Computed values

## Mo1 S2 Se2 Ti1 (#156), neutral Ti vacancy (VTi), 24-atom cell
EV93 results
remark: doubtful: the cell, or its vacuum, may be too small for this result
density of states within about 0.4 eV of the Fermi energy: 0.077 states/eV per atom